Q: What does r2SCAN on HSE06 geometries give for C on O's site next to Ta on Hf's site in monoclinic HfO2 (P21/c) (charge +2, spin 1/2, on the O site with 3 Hf at a mean 2.08 Å, about C1 symmetry, nucleus: Hf with 7 O at 2.04 to 2.30 Å, 3.07 Å from the atom with the most spin)?
A: The Voronoi atomic spin population ρ is 0.006 electrons.

Q: What does r2SCAN on HSE06 geometries give for a Ti_{Si}-Cl_{C} pair in 4H-silicon carbide (4H polytype, charge -1, spin 1, on the quasi-cubic site of C and the quasi-cubic site of Si, about Cs symmetry, nucleus: Ti with 4 C at 2.05 to 2.47 Å and 1 Cl at 2.37 Å, part of the defect and with the most spin)?
A: The Voronoi atomic spin population ρ is 1.192 electrons.

Q: What does PBEsol on HSE06 geometries give for Re on Si's site in β-Si3N4 (P63/m) (charge 0, spin 1/2, about Cs symmetry, nucleus: Si with 4 N at 1.69 to 1.74 Å, 3.03 Å from the atom with the most spin, mean of 2 alike)?
A: The Voronoi atomic spin population ρ is 0.010 electrons.

Task: estimate the r2SCAN on HSE06 geometries result for a Hf_{La}-Hf_{La} pair in hexagonal lanthana (charge -1, spin 1/2, about C1 symmetry, nucleus: Hf with 6 O at 2.10 to 2.17 Å, part of the defect, 3.79 Å from the atom with the most spin) (remark: this charge is never the stable one; the cell is far too small for this state).
Answer: Voronoi atomic spin population ρ 0.003 electrons

Q: What does PBEsol on HSE06 geometries give for a Si_{i}-Bi_{Si} pair in diamond cubic silicon (charge 0, spin 1/2, about Cs symmetry, nucleus: Si with 3 Si at 2.29 to 2.34 Å and 1 Bi at 2.53 Å, part of the defect, 2.53 Å from the atom with the most spin)?
A: The Voronoi atomic spin population ρ is 0.009 electrons.

Task: estimate the r2SCAN on HSE06 geometries result for Cl on O's site next to Sc on Zr's site in monoclinic ZrO2 (P21/c) (charge +1, spin 1/2, on the O site with 3 Zr at a mean 2.09 Å, about C1 symmetry, nucleus: Cl with 3 O at 2.40 to 2.73 Å, 1 Sc at 2.41 Å and 3 Zr at 2.54 to 3.09 Å, part of the defect, 2.4 Å from the atom with the most spin) (remark: this charge is never the stable one).
Answer: Voronoi atomic spin population ρ 0.130 electrons

Q: What does DD-PBE0 on HSE06 geometries give for Ti_{Ge} in α-quartz germania (charge +1, spin 1/2, about C1 symmetry, nucleus: Ti with 4 O at 1.76 to 1.99 Å, part of the defect, 1.99 Å from the atom with the most spin) (remark: a lower, rearranged state exists)?
A: The Voronoi atomic spin population ρ is -0.036 electrons.

Q: What does r2SCAN on HSE06 geometries give for a V_{N}-Y_{Al} pair in wurtzite aluminum nitride (charge +2, spin 1/2, about Cs symmetry, nucleus: Y with 4 N at 2.14 to 2.83 Å, part of the defect, 3.16 Å from the atom with the most spin)?
A: The Voronoi atomic spin population ρ is 0.203 electrons.

Q: What does DD-PBE0 on HSE06 geometries give for Ni_{Hf} in tetragonal hafnium silicate (No. 141) (charge -2, spin 1, about C2v symmetry, nucleus: Hf with 8 O at 2.06 to 2.31 Å, 3.43 Å from the atom with the most spin, mean of 2 alike)?
A: The Voronoi atomic spin population ρ is 0.001 electrons.

Task: estimate the r2SCAN on HSE06 geometries result for a Ga_{Sn}-F_{O} pair in cassiterite (tin dioxide) (charge +1, spin 1/2, about Cs symmetry, nucleus: Sn with 6 O at 2.02 to 2.21 Å, 2.21 Å from the atom with the most spin).
Answer: Voronoi atomic spin population ρ -0.007 electrons

Task: estimate the PBEsol on HSE06 geometries result for a V_{Ge}-In_{Ge} pair in diamond-cubic germanium (No. 227) (at the measured lattice, charge -2, spin 1/2, about C2h symmetry, nucleus: In with 6 Ge at 2.83 to 2.86 Å, part of the defect, 2.85 Å from the atom with the most spin) (remark: probably depends on the cell's size; sensitive to the k-mesh).
Answer: Voronoi atomic spin population ρ 0.011 electrons

Task: estimate the DD-PBE0 on HSE06 geometries result for a P_{N}-Fe_{Ga} pair in wurtzite gallium nitride (No. 186) (charge -1, spin 2, about Cs symmetry, nucleus: Fe with 3 N at 1.99 to 2.07 Å and 1 P at 2.25 Å, part of the defect and with the most spin).
Answer: Voronoi atomic spin population ρ 3.483 electrons

Task: estimate the DD-PBE0 on HSE06 geometries result for W_{Hf} in ordered Hf0.5Zr0.5O2 (No. 7) (polar orthorhombic phase, Hf and Zr in alternate (001) planes, charge 0, spin 1, about C1 symmetry, nucleus: Zr with 7 O at 2.04 to 2.26 Å, 3.44 Å from the atom with the most spin).
Answer: Voronoi atomic spin population ρ 0.005 electrons